Simulation summary

[PBEsol] Pt-Cu-Au-In compound Pt4CuAuIn2 (P4/mmm, tetragonal), (1+1) SL: DOS near EF (about ±0.4 eV) = 0.275 states/eV per atom
[BLYP] Sr-Zn-Bi compound SrZn2Bi2 (I4/mmm, tetragonal): DOS near EF (about ±0.4 eV) = 0.302 states/eV per atom
[vdW-DF-C09] HfTiTe4 (P2/m): DOS near EF (about ±0.4 eV) = 0.451 states/eV per atom
[r²SCAN] Co-Ni-Al compound CoNi3Al2 (Cm, monoclinic): DOS near EF (about ±0.4 eV) = 0.679 states/eV per atom, spin polarization near the Fermi level = -33.27 %, maximum spin magnetic moment on a single atom = 1.562 μB
[PBEsol+SOC] strontium platinum carbide SrPt3C (P4mm, tetragonal): DOS near EF (about ±0.4 eV) = 0.236 states/eV per atom
[PBEsol] CCd2SiTi4 (P2/m, monoclinic), (1+1) SL: DOS near EF (about ±0.4 eV) = 0.636 states/eV per atom
[OFR2] Cu2Ni3Pt3Rh2Ta2 (R3m, rhombohedral), (1+1) SL: DOS near EF (about ±0.4 eV) = 1.011 states/eV per atom
[PBEsol] D022 Ni3V (I4/mmm, tetragonal): DOS near EF (about ±0.4 eV) = 0.819 states/eV per atom
[r2SCAN-L] palladium platinum nickel germanide PdPtNi2Ge2 (P4mm, tetragonal), (1+1) SL: DOS near EF (about ±0.4 eV) = 0.241 states/eV per atom
[HSE06] barium strontium gold silicide BaSrAu2Si2 (P-6m2, hexagonal), (3+3) SL: DOS near EF (about ±0.4 eV) = 0.467 states/eV per atom
[PBEsol] TiVB2 (C2/m), 2 + 2 superlattice: DOS near EF (about ±0.4 eV) = 0.467 states/eV per atom
[SCAN] B1 HfN: DOS near EF (about ±0.4 eV) = 0.287 states/eV per atom
[LDA] tungsten hafnium vanadium sulfide W2HfVS8 (Pmm2, orthorhombic), (1+1) SL: DOS near EF (about ±0.4 eV) = 0.523 states/eV per atom
[HSE06] Fe4GeSc4Si3 (Pm, monoclinic) (remark: doubtful: a missing or small moment may come from starting with too little spin, or none): DOS near EF (about ±0.4 eV) = 0.607 states/eV per atom
[TM] tetragonal BMo2: DOS near EF (about ±0.4 eV) = 0.640 states/eV per atom
[r²SCAN] Co-Pt-Ni compound CoPtNi (P-6m2, hexagonal): DOS near EF (about ±0.4 eV) = 0.975 states/eV per atom, spin polarization near the Fermi level = -72.82 %, maximum spin magnetic moment on a single atom = 2.221 μB